{"formula": "Zn0.75Cr0.25O", "sg": "P6_3/mmc", "case": "statistically disordered mixed crystal", "xc": "r2SCAN meta-GGA", "volume [Å³ per atom]": 11.4}